Simulation summary

Q: What does PBEsol give for MgAg2MnO4 (P2/m)?
A: The net magnetic moment μ is 0.38 μB per atom.

Task: estimate the PBEsol+SOC result for TaCr2AlC2 (P63/mmc).
Answer: net magnetic moment μ 0.46 μB per atom

Task: estimate the r²SCAN result for Mn2MoN (R3m).
Answer: net magnetic moment μ 1.10 μB per atom

Q: What does PBEsol give for MnTiO3 (Pnma) (remark: not the ground state)?
A: The net magnetic moment μ is 1.00 μB per atom.

Task: estimate the HSE06 result for BaSrZrMnO6 (F-43m) (up-up-down magnetic order).
Answer: net magnetic moment μ 0.10 μB per atom

Task: estimate the r²SCAN result for Pt2PdMn3 (P3m1) (remark: not the ground state).
Answer: net magnetic moment μ 2.15 μB per atom

Task: estimate the HSE06 result for Ni3Au (P63/mmc) (in the unit cell of Ni3In).
Answer: net magnetic moment μ 0.72 μB per atom
When unstrained Ni0.75Au0.25 (alloy, Fm-3m) is measured, the saturation moment per atom is 0.32 μB (quenched solid solution, from saturation magnetisation extrapolated to 0 K).

Task: estimate the N12 result for MnIr3Al2 (P-3m1) (spins up-up-down-down).
Answer: net magnetic moment μ 0.00 μB per atom

Q: What does HSE06+D3(BJ) give for AgCoCl3 (Cmc21)?
A: The net magnetic moment μ is 0.60 μB per atom.

Task: estimate the HSE12s result for MgV5O12 (C2) (+2% uniaxial strain along [100]).
Answer: net magnetic moment μ 0.17 μB per atom

Task: estimate the r2SCAN+rVV10 result for FePdNi (P-6m2).
Answer: net magnetic moment μ 1.33 μB per atom

Q: What does r²SCAN give for Ni3In (Pm-3m) (+4.5% shear strain between [001] and [110])?
A: The net magnetic moment μ is 0.23 μB per atom.

Task: estimate the EV93 result for YZr2Co3 (P4/mmm) (remark: doubtful).
Answer: net magnetic moment μ 0.36 μB per atom

Q: What does r²SCAN give for Fe4Ni3 (I4/mmm)?
A: The net magnetic moment μ is 1.88 μB per atom.

Task: estimate the PBEsol result for RuCu2Pt2Pd4 (Imm2).
Answer: net magnetic moment μ 0.28 μB per atom

Q: What does r²SCAN give for Y5CoHg4 (P4/mmm)?
A: The net magnetic moment μ is 0.07 μB per atom.

Q: What does HSEsol give for MnAgIn2Te4 (I-42m) (+3% biaxial (001) strain at constant perpendicular cell length)?
A: The net magnetic moment μ is 0.51 μB per atom.

Task: estimate the HSEsol result for CoPtAs (F-43m).
Answer: net magnetic moment μ 0.49 μB per atom

Task: estimate the revTPSS result for Cs2LiCrH6 (P-3m1) (in the ferromagnetic phase).
Answer: net magnetic moment μ 0.30 μB per atom

Task: estimate the r²SCAN result for Ni5Cu7 (P3m1) (ε_biax = +1.2% in the (0001) plane) (remark: doubtful: the run may have ended in a false, metastable or unconverged electronic or spin state).
Answer: net magnetic moment μ 0.19 μB per atom

Q: What does PBEsol give for Sr2MnNbO6 (Fm-3m)?
A: The net magnetic moment μ is 0.20 μB per atom.

Task: estimate the PBEsol result for MgMn4S3Se2 (R3m) (remark: not the ground state).
Answer: net magnetic moment μ 1.97 μB per atom

Q: What does LDA give for MnRhTe (F-43m)?
A: The net magnetic moment μ is 1.33 μB per atom.

Q: What does PBEsol give for TlNiAlF6 (P312) (ε_biax = +1.2% in the (0001) plane)?
A: The net magnetic moment μ is 0.22 μB per atom.